Simulation summary

Task: estimate the GGA-PBEsol result for a neutral H vacancy in Y2SSeH2 (P-3m1) (54-atom cell, from the pure elements).
Answer: formation energy E$_f$ 1.06 eV

Q: What does HSE06 hybrid DFT give for neutral He$_{\mathrm{i}}$ in Ag$_3$GeS$_4$ (I-42m, no. 121) (32-atom cell, from the pure elements) (remark: doubtful: it includes the strain energy of another functional's geometry)?
A: The formation energy E$_f$ is 0.68 eV.

Task: estimate the r2SCAN meta-GGA result for a neutral Ni-on-Co antisite (next to 4 B, 3 Co, 5 Fe and 3 Ni) in Fe3Co4NiB4 (Cmm2) (36-atom cell, from the pure elements).
Answer: formation energy E$_f$ 0.07 eV

Q: What does GGA-PBEsol give for neutral Va$_{\mathrm{W}}$ in vanadium tungsten silicide V$_2$WSi$_6$ (C222, no. 21) (36-atom cell, from the pure elements)?
A: The formation energy E$_f$ is 2.90 eV.

Q: What does HSE06+D3(BJ) give for neutral Va$_{\mathrm{Se}}$ (site 2 of 3) in ordered In$_{0.5}$Ga$_{0.5}$Se$_{0.5}$Te$_{0.5}$ (P3m1, no. 156) (36-atom cell, from the pure elements) (remark: doubtful: it includes the strain energy of another functional's geometry)?
A: The formation energy E$_f$ is 3.30 eV.

Task: estimate the rev-vdW-DF2 result for neutral I$_{\mathrm{Br}}$ in Cs$_2$SnBr$_4$I$_2$ (I4/mmm, no. 139) (36-atom cell, from the pure elements) (remark: doubtful: it includes the strain energy of another functional's geometry).
Answer: formation energy E$_f$ 0.38 eV

Task: estimate the GGA-PBEsol result for neutral Va$_{\mathrm{Sn}}$ (site 2 of 2) in In-Ga-Sn compound In$_{12}$GaSn$_3$ (P4/mmm, no. 123) (32-atom cell, from the pure elements).
Answer: formation energy E$_f$ 0.38 eV

Task: estimate the MACE-MPA-0 (machine-learned potential) result for neutral Va$_{\mathrm{Al}}$ (14-fold site) in Ru-Co-Rh-Al compound Ru$_3$CoRh$_2$Al$_6$ (Cmmm, no. 65) (36-atom cell, from the pure elements).
Answer: formation energy E$_f$ 3.82 eV

Q: What does MACE-MPA-0 (machine-learned potential) give for neutral Zn$_{\mathrm{Pd}}$ in Pd-Zn compound PdZn$_3$ (I4/mmm, no. 139) (36-atom cell, Zn-rich)?
A: The formation energy E$_f$ is 0.08 eV.

Q: What does r2SCAN+D3(BJ)-ATM give for neutral Va$_{\mathrm{Ag}}$ (12-fold site) in Mg-Ag-Zn compound MgAg$_5$Zn (P4/mmm, no. 123) (28-atom cell, from the pure elements)?
A: The formation energy E$_f$ is 0.89 eV.

Q: What does LAK give for neutral N$_{\mathrm{Si}}$ in CaRhSiN (P4/nmm, no. 129) (32-atom cell, from the pure elements) (remark: doubtful: it includes the strain energy of another functional's geometry)?
A: The formation energy E$_f$ is 3.14 eV.

Q: What does HSE06 hybrid DFT give for neutral Va$_{\mathrm{Ta}}$ (next to 8 Ta) in Ta-Rh compound Ta$_5$Rh (Cmmm, no. 65) (36-atom cell, Ta-rich) (remark: doubtful: it includes the strain energy of another functional's geometry)?
A: The formation energy E$_f$ is 2.91 eV.

Task: estimate the r2SCAN meta-GGA result for a neutral O vacancy (site 2 of 2) in Sr2AlNbO6 (I4/m) (40-atom cell, from the pure elements) (remark: doubtful: it includes the strain energy of another functional's geometry).
Answer: formation energy E$_f$ 6.96 eV

Q: What does r2SCAN meta-GGA give for neutral Ru$_{\mathrm{Si}}$ in hafnium ruthenium silicide Hf$_2$RuSi$_2$ (P4/mbm, no. 127) (30-atom cell, from the pure elements)?
A: The formation energy E$_f$ is 2.35 eV.

Task: estimate the SevenNet-0 (machine-learned potential) result for neutral Pt$_{\mathrm{S}}$ (site 6 of 6) in hafnium niobium platinum sulfide HfNbPtS$_6$ (P3m1, no. 156) (36-atom cell, from the pure elements) (remark: doubtful: it includes the strain energy of another functional's geometry).
Answer: formation energy E$_f$ 1.68 eV

Q: What does r2SCAN meta-GGA give for neutral Va$_{\mathrm{C}}$ (next to 4 Hf and 2 Ta) in Hf$_2$Ta$_2$C$_3$N (Pmmm, no. 47) (32-atom cell, from the pure elements)?
A: The formation energy E$_f$ is 1.88 eV.